DFT results

Compound & Case & Functional & Remark & ΔE‡ to reach the t phase [meV per formula unit] \\
\hline
polar Pca2₁ phase of HfO$_{2}$ with 12.5 cat.% Pr and compensating vacancies on 3.12% of O sites & stress-free, one quasi-random Hf28Pr4O62 cell, uniform polarization reversal through the tetragonal structure & r²SCAN+rVV10 & not checked against measurements; the polar phase is strongly distorted; the tetragonal structure is distorted; the reversed state isn't stable & 22.0 \\
polar Pca2₁ phase of ZrO$_{2}$ with 6.25 cat.% Ga and compensating vacancies on 1.56% of O sites & (111) film at +3% biaxial strain, one quasi-random Zr30Ga2O63 cell, uniform polarization reversal through the tetragonal structure & r²SCAN+rVV10 & not checked against measurements; the polar phase is strongly distorted; the tetragonal structure is distorted; the reversed state isn't stable & 9.2 \\